Computed values

According to RPBE//rev-vdW-DF2, F adlayer on the Si-terminated Mo<sub>5</sub>Si<sub>3</sub>(110) surface (surface cell area 1.01 nm²) (remark: not checked against measurements; the surface itself rearranges; at best metastable in rev-vdW-DF2; may be far too high, as forms that rebuild the surface were set aside) has an E<sub>f</sub> per adsorbate at 17.9 nm⁻² (average, referenced to F<sub>2</sub>(g)) of -3.06 eV.
According to r2SCAN+rVV10//rev-vdW-DF2, an adlayer of tmm on Al-terminated RuAl(100) (1.07 nm² cell, tmm: trimethylenemethane) (remark: not checked against measurements) has a ΔE<sub>f</sub> per adsorbate at 0.9 nm^-2 vs. CH<sub>4</sub>(g) and H<sub>2</sub>(g), mean of 3.14 eV, a ΔE<sub>f</sub> per adsorbate at 1.9 nm^-2 vs. CH<sub>4</sub>(g) and H<sub>2</sub>(g), mean of 3.08 eV, a ΔE<sub>f</sub> per adsorbate at 2.8 nm^-2 vs. CH<sub>4</sub>(g) and H<sub>2</sub>(g), mean of 3.10 eV and a ΔE<sub>f</sub> per adsorbate at 3.7 nm^-2 vs. CH<sub>4</sub>(g) and H<sub>2</sub>(g), mean of 3.56 eV.
According to optB88-vdW//rev-vdW-DF2, an adlayer of atomic N on Co/Si-terminated CoSi2(110) (1.21 nm² cell) (remark: not checked against measurements; the surface itself rearranges; at best metastable in rev-vdW-DF2; may be far too high, as forms that rebuild the surface were set aside) has an E<sub>f</sub> per adsorbate at 10.7 nm⁻² (average, referenced to N<sub>2</sub>(g)) of -0.55 eV.
At the optB88-vdW//rev-vdW-DF2 level, CH adlayer on the Mo(321) surface (surface cell area 1.11 nm²) (remark: the surface itself rearranges) shows a ΔE<sub>f</sub> per adsorbate at 9.0 nm^-2 vs. CH<sub>4</sub>(g) and H<sub>2</sub>(g), mean of 0.50 eV, a ΔE<sub>f</sub> per adsorbate at 10.8 nm^-2 vs. CH<sub>4</sub>(g) and H<sub>2</sub>(g), mean of 0.52 eV and a ΔE<sub>f</sub> per adsorbate at 12.6 nm^-2 vs. CH<sub>4</sub>(g) and H<sub>2</sub>(g), mean of 0.81 eV.
According to optB88-vdW//rev-vdW-DF2, an adlayer of TaCp on N-terminated ε-TaN(10-11) (surface cell area 1.96 nm²) (remark: not checked against measurements) has an adsorbate formation energy averaged over the layer, 0.5 nm⁻², with chemical potentials set by Ta(s), CH<sub>4</sub>(g) and H<sub>2</sub>(g) of 3.87 eV, an adsorbate formation energy averaged over the layer, 1.0 nm⁻², with chemical potentials set by Ta(s), CH<sub>4</sub>(g) and H<sub>2</sub>(g) of 3.83 eV, an adsorbate formation energy averaged over the layer, 1.5 nm⁻², with chemical potentials set by Ta(s), CH<sub>4</sub>(g) and H<sub>2</sub>(g) of 3.85 eV, an adsorbate formation energy averaged over the layer, 2.0 nm⁻², with chemical potentials set by Ta(s), CH<sub>4</sub>(g) and H<sub>2</sub>(g) of 3.82 eV, an adsorbate formation energy averaged over the layer, 2.6 nm⁻², with chemical potentials set by Ta(s), CH<sub>4</sub>(g) and H<sub>2</sub>(g) of 3.86 eV and an adsorbate formation energy averaged over the layer, 3.1 nm⁻², with chemical potentials set by Ta(s), CH<sub>4</sub>(g) and H<sub>2</sub>(g) of 3.86 eV.
At the rev-vdW-DF2 level, the H adatom layer on the NiSi (010) facet with mixed nickel/silicon termination (axis convention b < a < c) (surface cell area 1.16 nm²) (remark: not checked against measurements) shows an E<sub>f</sub> per adsorbate at 0.9 nm⁻² (average, referenced to H<sub>2</sub>(g)) of -0.45 eV, an E<sub>f</sub> per adsorbate at 3.5 nm⁻² (average, referenced to H<sub>2</sub>(g)) of -0.47 eV, an E<sub>f</sub> per adsorbate at 6.9 nm⁻² (average, referenced to H<sub>2</sub>(g)) of -0.46 eV, an E<sub>f</sub> per adsorbate at 10.4 nm⁻² (average, referenced to H<sub>2</sub>(g)) of -0.37 eV, an E<sub>f</sub> per adsorbate at 13.9 nm⁻² (average, referenced to H<sub>2</sub>(g)) of -0.28 eV and an E<sub>f</sub> per adsorbate at 17.3 nm⁻² (average, referenced to H<sub>2</sub>(g)) of -0.17 eV.
At the r2SCAN+rVV10//rev-vdW-DF2 level, an adlayer of MoCp on Si-terminated Mo3Si(110) (surface cell area 2.03 nm²) (remark: not checked against measurements; lies above a mixture of thinner and denser layers in rev-vdW-DF2) shows an adsorbate formation energy averaged over the layer, 2.5 nm⁻², with chemical potentials set by Mo(s), CH<sub>4</sub>(g) and H<sub>2</sub>(g) of 5.18 eV.
According to rev-vdW-DF2, an adlayer of hfac on Ir(111) (1.61 nm² cell, hfac: hexafluoroacetylacetonate) (remark: not checked against measurements) has an average formation energy ΔE<sub>form</sub> per adsorbed species at 0.6 adsorbates/nm², with gaseous H<sub>2</sub>O, CH<sub>4</sub>, HF and H<sub>2</sub> as references of 8.55 eV, an average formation energy ΔE<sub>form</sub> per adsorbed species at 1.9 adsorbates/nm², with gaseous H<sub>2</sub>O, CH<sub>4</sub>, HF and H<sub>2</sub> as references of 8.47 eV, an average formation energy ΔE<sub>form</sub> per adsorbed species at 2.5 adsorbates/nm², with gaseous H<sub>2</sub>O, CH<sub>4</sub>, HF and H<sub>2</sub> as references of 8.59 eV and an average formation energy ΔE<sub>form</sub> per adsorbed species at 3.1 adsorbates/nm², with gaseous H<sub>2</sub>O, CH<sub>4</sub>, HF and H<sub>2</sub> as references of 8.93 eV.
According to r2SCAN+rVV10//rev-vdW-DF2, CH adlayer on the Ni(111) surface (surface cell area 0.85 nm²) (remark: not checked against measurements; its magnetic state may differ from rev-vdW-DF2's) has a ΔE<sub>f</sub> per adsorbate at 4.7 nm^-2 vs. CH<sub>4</sub>(g) and H<sub>2</sub>(g), mean of 1.18 eV, a ΔE<sub>f</sub> per adsorbate at 16.5 nm^-2 vs. CH<sub>4</sub>(g) and H<sub>2</sub>(g), mean of 1.77 eV and a ΔE<sub>f</sub> per adsorbate at 18.9 nm^-2 vs. CH<sub>4</sub>(g) and H<sub>2</sub>(g), mean of 1.93 eV.
At the optB88-vdW//rev-vdW-DF2 level, Al(CH<sub>3</sub>) adlayer on the Ru(10-15) surface (surface cell area 1.35 nm²) (remark: not checked against measurements; at best metastable in rev-vdW-DF2) shows an adsorbate formation energy averaged over the layer, 7.4 nm⁻², with chemical potentials set by Al(s), CH<sub>4</sub>(g) and H<sub>2</sub>(g) of -1.40 eV and an adsorbate formation energy averaged over the layer, 10.3 nm⁻², with chemical potentials set by Al(s), CH<sub>4</sub>(g) and H<sub>2</sub>(g) of -1.13 eV.
According to optB88-vdW//rev-vdW-DF2, a layer of OH adsorbed on the molybdenum/silicon-terminated (110) face of tetragonal-phase MoSi<sub>2</sub> (surface cell area 1.25 nm²) (remark: not checked against measurements) has a ΔE<sub>f</sub> per adsorbate at 0.8 nm^-2 vs. H<sub>2</sub>O(g) and H<sub>2</sub>(g), mean of -0.91 eV, a ΔE<sub>f</sub> per adsorbate at 2.4 nm^-2 vs. H<sub>2</sub>O(g) and H<sub>2</sub>(g), mean of -0.82 eV and a ΔE<sub>f</sub> per adsorbate at 5.6 nm^-2 vs. H<sub>2</sub>O(g) and H<sub>2</sub>(g), mean of -0.85 eV.
At the r2SCAN+rVV10//rev-vdW-DF2 level, an adlayer of atomic O on Al-terminated Al3Ti(110) (1.4 nm² cell) (remark: not checked against measurements; may be too high, as it was run without spin) shows an E<sub>f</sub> per adsorbate at 0.7 nm⁻² (average, referenced to O<sub>2</sub>(g)) of -4.37 eV.
According to RPBE//rev-vdW-DF2, O adatom overlayer on Cu(111) (surface cell area 0.9 nm²) (remark: the surface itself rearranges; at best metastable in rev-vdW-DF2; lies above a mixture of thinner and denser layers in rev-vdW-DF2; may be far too high, as forms that rebuild the surface were set aside) has an E<sub>f</sub> per adsorbate at 11.1 nm⁻² (average, referenced to O<sub>2</sub>(g)) of -0.70 eV.
According to optB88-vdW//rev-vdW-DF2, CN on Ni-terminated delta-Ni<sub>2</sub>Si(100), cell setting b < a < c (surface cell area 1.05 nm²) (remark: not checked against measurements; the surface itself rearranges; at best metastable in rev-vdW-DF2; may be far too high, as forms that rebuild the surface were set aside) has a mean formation energy per adsorbate at 11.5 per nm², referenced to CH<sub>4</sub>(g), NH<sub>3</sub>(g) and H<sub>2</sub>(g) of 3.06 eV.
According to RPBE//rev-vdW-DF2, an adlayer of Cp on Si-terminated HfSi(210) (axes b < c < a) (surface cell area 2.14 nm²) (remark: not checked against measurements) has a ΔE<sub>f</sub> per adsorbate at 3.3 nm^-2 vs. CH<sub>4</sub>(g) and H<sub>2</sub>(g), mean of 6.38 eV and a ΔE<sub>f</sub> per adsorbate at 3.7 nm^-2 vs. CH<sub>4</sub>(g) and H<sub>2</sub>(g), mean of 6.51 eV.
According to rev-vdW-DF2, adsorbed SiF on the Si-terminated (112) surface of tetragonal WSi<sub>2</sub> (surface cell area 1.24 nm²) (remark: not checked against measurements; the surface itself rearranges; lies above a mixture of thinner and denser layers in rev-vdW-DF2) has a mean formation energy per adsorbate at 3.2 per nm², referenced to HF(g), SiH<sub>4</sub>(g) and H<sub>2</sub>(g) of -1.36 eV.